Calculated properties

At the hybrid DFT (HSE06) level, Hg2CdZnS4 (Pmn21) shows a calculated direct gap Eg^dir of 1.47 eV. According to r²SCANh, cubic perovskite barium lithium hydride has a calculated direct gap Eg^dir of 3.77 eV, a density of 3.84 g cm⁻³ and an E_compound − E_competing phases of -58 meV per atom. Experimentally, it has a density of 3.756 g/cm³ (perovskite, X-ray powder diffraction). At the r²SCAN+U level, Al2V4O13 (No. 12) shows a calculated direct gap Eg^dir of 1.22 eV. According to hybrid DFT (HSE06), Sr2AuO3 (Cmcm) has a calculated direct gap Eg^dir of 3.06 eV and a calculated Eg (with SOC) of 2.85 eV. According to HSE06+D3, cyclodecasulfur (elemental sulfur) has a calculated direct gap Eg^dir of 3.20 eV, a density of 2.16 g cm⁻³ and an E_compound − E_competing phases of 27 meV per atom. In the lab, S (S8 molecular solid, Fddd) shows a density of 2.07 g/cm³ (298 K). At the hybrid DFT (HSE06) level, CsPaO3 (No. 221) shows a calculated direct gap Eg^dir of 4.95 eV and a density of 7.97 g cm⁻³. According to HSEsol, CsBiHgS3 (Cmcm) has a calculated direct gap Eg^dir of 1.99 eV, a calculated Eg (with SOC) of 1.14 eV, a density of 6.14 g cm⁻³ and an E_compound − E_competing phases of 30 meV per atom. According to hybrid DFT (HSE06), ZnBe2Te3 (No. 186) has a calculated direct gap Eg^dir of 3.15 eV. At the hybrid DFT (HSE06) level, actinium phosphide (No. 194) shows a calculated direct gap Eg^dir of 0.83 eV. At the hybrid DFT (HSE06) level, ordered GeTe0.75Se0.25 (No. 166) shows a calculated direct gap Eg^dir of 0.30 eV. According to hybrid DFT (HSE06), LaBi2Te4I (No. 156) has a calculated direct gap Eg^dir of 1.40 eV. According to hybrid DFT (HSE06), CaScTaNbO3N3 (No. 146) has a calculated direct gap Eg^dir of 3.71 eV, a calculated Eg (with SOC) of 3.51 eV, a density of 6.17 g cm⁻³ and an E_compound − E_competing phases of 114 meV per atom. According to hybrid DFT (HSE06), γ-indium(II) selenide (No. 160) has a calculated direct gap Eg^dir of 1.15 eV and a calculated Eg (with SOC) of 1.12 eV. As measured, it has a smallest direct gap of 1.35 eV (rhombohedral) and a band gap of 1.26 eV (γ, single crystal, 300 K, direct). According to hybrid DFT (HSE06), aluminium monosulfide (No. 10) has a calculated direct gap Eg^dir of 2.60 eV. According to hybrid DFT (HSE06), lead niobate (No. 60) has a calculated direct gap Eg^dir of 4.19 eV and a calculated Eg (with SOC) of 3.83 eV. According to hybrid DFT (HSE06), CsNb3O8 (No. 11) has a calculated direct gap Eg^dir of 4.94 eV, a calculated Eg (with SOC) of 4.92 eV, a density of 4.26 g cm⁻³ and an E_compound − E_competing phases of 48 meV per atom. According to hybrid DFT (HSE06), ordered BeGe0.5Si0.5N2 (No. 20) has a calculated direct gap Eg^dir of 5.86 eV and a calculated Eg (with SOC) of 5.86 eV. According to hybrid DFT (HSE06), CePd6O8 (No. 200) has a calculated direct gap Eg^dir of 0.62 eV. At the hybrid DFT (HSE06) level, AgAuAs2Te2 (No. 14) shows a calculated direct gap Eg^dir of 0.91 eV. At the hybrid DFT (HSE06) level, K3InBi2 (No. 72) shows a calculated direct gap Eg^dir of 0.74 eV. According to DFT (r2SCAN), NaCuMgSiS4 (No. 7) has a calculated direct gap Eg^dir of 2.92 eV. According to hybrid DFT (HSE06), LiBiS2 (Pnma) has a calculated direct gap Eg^dir of 2.40 eV. According to hybrid DFT (HSE06), Zn8Si18O41(BO3)2 (C2) has a calculated direct gap Eg^dir of 5.87 eV. According to DFT (r2SCAN), Rb3NaEr2(IO3)F9 (No. 160) (remark: 4f levels left out) has a calculated direct gap Eg^dir of 5.55 eV.